According to r²SCAN, Sc3NiIr2 (P4/mmm) has a mean atoms-in-molecules (AIM) basin volume for Sc of 9.9 Å^3, a mean atoms-in-molecules (AIM) basin volume for Ni of 19.8 Å^3 and a mean atoms-in-molecules (AIM) basin volume for Ir of 24.1 Å^3.

According to r²SCAN, Zn2CuRh (I4/mmm) has a n(Rh 4d) per atom summed over filled states of 8.9, a centre of gravity of the occupied Rh 4d states with respect to the Fermi energy of -2.40 eV, a n(Cu 3d) per atom summed over filled states of 9.8, a centre of gravity of the occupied Cu 3d states with respect to the Fermi energy of -3.29 eV, a n(Zn 3d) per atom summed over filled states of 10 and a centre of gravity of the occupied Zn 3d states with respect to the Fermi energy of -7.48 eV.

According to r²SCAN, AgNiSb2 (P-3m1) has an E_form of -0.10 eV per atom.

At the HSE level, Y2(SeO3)3 (P-1) shows a calculated bandgap of 5.53 eV.

According to r²SCAN, Au2LaSr2 (P4/mbm) has a V/N of 31.3 A^3/atom.

According to r²SCAN, ordered ZnGa0.8Al0.2 (Pmmn) has an intensity reflection coefficient at 450 nm of 85 %, an intensity reflection coefficient at 550 nm of 85 %, an intensity reflection coefficient at 633 nm of 85 % and an intensity reflection coefficient at 650 nm of 85 %.

According to r²SCAN, Mg2NiGa6 (C2/m) has an interband ε2 at 0.5 eV of 92, an interband ε2 at 0.75 eV of 73, an interband ε2 at 1 eV of 55, an interband ε2 at 1.25 eV of 48, an interband ε2 at 1.5 eV of 40 and an interband ε2 at 2 eV of 30.

At the r2SCAN+rVV10 level, K5HCl4 (R-3m) shows a n(K 3p) per atom summed over filled states of 6.0, a centroid of the occupied K 3p PDOS (E_VBM = 0) of -12.73 eV, a n(H 1s) per atom summed over filled states of 1.6, a centroid of the occupied H 1s PDOS (E_VBM = 0) of -0.17 eV, a n(Cl 3p) per atom summed over filled states of 5.8 and a centroid of the occupied Cl 3p PDOS (E_VBM = 0) of -2.36 eV.

At the r²SCAN level, YSc5Ga6 (Immm) shows a volume-normalised absorption cross-section of a small spherical particle in water over 400–700 nm of 13 μm²/μm³ and a volume-normalised absorption cross-section of a small spherical particle in water over 700–1350 nm of 3.4 μm²/μm³.

At the HSE level, V2Ce3N6 (I4/mmm) shows a calculated bandgap of 0.00 eV.

At the HSE level, HfBa4S6 (R-3c) shows a calculated smallest direct gap of 3.09 eV, a calculated band gap in the presence of spin-orbit coupling of 2.94 eV and a calculated SOC-corrected minimum direct gap of 3.08 eV.

At the r2SCAN+rVV10 level, PdTl2Br3Cl (Amm2) shows an average Tl Bader charge of 0.71 e, an average Pd Bader charge of 0.50 e, an average Br Bader charge of -0.46 e and an average Cl Bader charge of -0.56 e.